Simulation summary

Pb single atom on suspended monolayer h-BN with a single V_N defect, where it lands from below by r2SCAN+rVV10 (remark: this method missed its lab check) => h above the central plane of the sheet -2.14 angstrom
one Pt atom on substrate-free monolayer 1H-MoS<sub>2</sub> with an isolated O_S point defect in the top S sublayer, where it lands from above by r2SCAN+rVV10 (remark: this method missed its lab check) => h above the central plane of the sheet 2.76 angstrom
one K atom on substrate-free monolayer 1H-MoSe<sub>2</sub> with an isolated O_Se point defect in the top Se sublayer, at the transition state for passing through by r2SCAN+rVV10 => h above the central plane of the sheet -0.47 angstrom, Bader charge of K 0.65 e, Hirshfeld-partitioned spin magnetization on K 0.03 Bohr magnetons, total spin magnetic moment 1 Bohr magnetons, shortest K–O distance d<sub>min</sub> 2.31 angstrom, shortest K–Mo distance d<sub>min</sub> 2.42 angstrom
Mo adatom on a free-standing 1H-WS<sub>2</sub> monolayer with a nearest-neighbour S divacancy in the top layer, at the transition state for passing through by r2SCAN+rVV10 => h above the central plane of the sheet -0.03 angstrom, Bader charge of Mo 0.52 e, Hirshfeld-partitioned spin magnetization on Mo 0.00 Bohr magnetons, total spin magnetic moment 0 Bohr magnetons, shortest Mo–W distance d<sub>min</sub> 2.26 angstrom, shortest Mo–S distance d<sub>min</sub> 2.36 angstrom
In adatom on a free-standing h-BN monolayer with a 21.8° 5-7 grain boundary with N-N bonds, at the transition state for passing through by r2SCAN+rVV10 => h above the central plane of the sheet 0.11 angstrom, Bader charge of In 1.63 e, Hirshfeld-partitioned spin magnetization on In 0.04 Bohr magnetons, total spin magnetic moment 1 Bohr magnetons, shortest In–N distance d<sub>min</sub> 1.97 angstrom, shortest In–B distance d<sub>min</sub> 2.39 angstrom
one Zn atom on free-standing monolayer h-BN with a 21.8° tilt boundary of pentagons and heptagons, with N-N bonds, where it lands from above by r2SCAN+rVV10 (remark: this method missed its lab check) => h above the central plane of the sheet 3.05 angstrom
one W atom on free-standing monolayer 1H-MoSe2 with O in place of one Se of the upper face, where it lands from above by r2SCAN+rVV10 (remark: this method missed its lab check) => h above the central plane of the sheet 2.14 angstrom
single Nb atom on Se-deficient freestanding monolayer 1H-WSe<sub>2</sub>, one Se atom removed from the top surface, at the transition state for passing through by r2SCAN+rVV10 (remark: the top is a crossing of two electronic states) => h above the central plane of the sheet -2.68 angstrom, Bader charge of Nb 1.03 e, shortest Nb–Se distance d<sub>min</sub> 2.38 angstrom, shortest Nb–W distance d<sub>min</sub> 2.78 angstrom, deformation energy, E<sub>def</sub>, of the 2D sheet 2.62 eV
W single atom on suspended monolayer h-BN with a single V_N defect, at the transition state for passing through by r2SCAN+rVV10 => h above the central plane of the sheet 0.62 angstrom, Bader charge of W 0.97 e, Hirshfeld-partitioned spin magnetization on W 1.16 Bohr magnetons, total spin magnetic moment 1 Bohr magnetons, shortest W–B distance d<sub>min</sub> 1.94 angstrom, shortest W–N distance d<sub>min</sub> 1.96 angstrom
K single atom on free-standing 1L h-BN with a 5-7-7-5 Stone-Wales defect, where it lands from above by r2SCAN+rVV10 (remark: this method missed its lab check; the atom heals the defect) => h above the central plane of the sheet 3.25 angstrom
one Ca atom on free-standing monolayer 1H-MoS2 with one S vacancy in the upper face, where it lands from above by r2SCAN+rVV10 (remark: this method missed its lab check) => h above the central plane of the sheet 2.53 angstrom
one molybdenum atom on an unsupported 1T-phase PtSe<sub>2</sub> monolayer with one selenium vacancy on the upper side, where it lands from above by r2SCAN+rVV10 (remark: this method missed its lab check) => h above the central plane of the sheet 1.19 angstrom
Ag adatom on a free-standing InSe monolayer containing a single top-layer Se vacancy, where it lands from above by r2SCAN+rVV10 (remark: this method missed its lab check) => h above the central plane of the sheet 2.84 angstrom
Mo adatom on a free-standing h-BN monolayer with a 21.8° 5-7 grain boundary with N-N bonds, at its deepest site by r2SCAN+rVV10 => h above the central plane of the sheet 2.09 angstrom, Bader charge of Mo 1.04 e, Hirshfeld-partitioned spin magnetization on Mo 3.61 Bohr magnetons, total spin magnetic moment 4 Bohr magnetons, shortest Mo–N distance d<sub>min</sub> 1.97 angstrom
one potassium atom on an unsupported 1T-phase PtS<sub>2</sub> monolayer with one sulfur vacancy on the upper side, where it lands from below by r2SCAN+rVV10 (remark: this method missed its lab check) => h above the central plane of the sheet -3.53 angstrom
single Mg atom on Se-deficient freestanding monolayer 1H-MoSe<sub>2</sub>, one Se atom removed from the top surface, where it lands from above by r2SCAN+rVV10 (remark: this method missed its lab check) => h above the central plane of the sheet 2.03 angstrom
Ga single atom on free-standing 1L h-BN with a 5-7-7-5 Stone-Wales defect, at its deepest site by r2SCAN+rVV10 (remark: the atom heals the defect) => h above the central plane of the sheet 2.73 angstrom, Bader charge of Ga 0.06 e, Hirshfeld-partitioned spin magnetization on Ga 0.77 Bohr magnetons, total spin magnetic moment 1 Bohr magnetons, shortest Ga–N distance d<sub>min</sub> 2.72 angstrom, shortest Ga–B distance d<sub>min</sub> 3.02 angstrom
single Ni atom on S-deficient freestanding monolayer 1H-WS<sub>2</sub>, one S atom removed from the top surface, where it lands from above by r2SCAN+rVV10 (remark: this method missed its lab check) => h above the central plane of the sheet 1.70 angstrom
Cu adatom on a free-standing h-BN monolayer with a 21.8° 5-7 grain boundary with N-N bonds, where it lands from below by r2SCAN+rVV10 (remark: this method missed its lab check) => h above the central plane of the sheet -1.85 angstrom
one Cu atom on a suspended 1H-MoS<sub>2</sub> monolayer having a single upper-face S vacancy, with 2% biaxial tensile strain, where it lands from above by r2SCAN+rVV10 (remark: this method missed its lab check) => h above the central plane of the sheet 1.74 angstrom
one Cu atom on free-standing monolayer InSe with one Se vacancy in the upper face, at its deepest site by r2SCAN+rVV10 => h above the central plane of the sheet -0.02 angstrom, Bader charge of Cu -0.14 e, Hirshfeld-partitioned spin magnetization on Cu 0.09 Bohr magnetons, total spin magnetic moment 1 Bohr magnetons, shortest Cu–Se distance d<sub>min</sub> 2.53 angstrom, shortest Cu–In distance d<sub>min</sub> 2.54 angstrom
one cobalt atom on an unsupported 1T-phase PtSe<sub>2</sub> monolayer with one selenium vacancy on the upper side, where it lands from below by r2SCAN+rVV10 (remark: this method missed its lab check) => h above the central plane of the sheet -1.20 angstrom
Zn adatom on a free-standing 1H-MoS<sub>2</sub> monolayer with a nearest-neighbour S divacancy in the top layer, where it lands from above by r2SCAN+rVV10 (remark: this method missed its lab check) => h above the central plane of the sheet 1.81 angstrom
one Al atom on free-standing monolayer h-BN with a Stone-Wales defect, where it lands from below by r2SCAN+rVV10 (remark: this method missed its lab check; the atom heals the defect) => h above the central plane of the sheet -2.30 angstrom